Calculated properties

| Compound | Case | Method | Largest C-Mo-N angle [degrees] |
|---|---|---|---|
| gaseous Mo(CO)5(N2)⁺ | doublet, cation of: pentacarbonyl(dinitrogen)molybdenum | ωB97X-D3(BJ) | 180 |